crystal; space group; system; theory; result
orthorhombic LiMg14Ti; Amm2, No. 38; -; DFT-PBEsol; formation energy 0.05 eV/atom
orthorhombic PbCdSeTe; Amm2, No. 38; at 8 GPa; SevenNet-l3i5 (machine-learned potential); volume 26.4 Å³/atom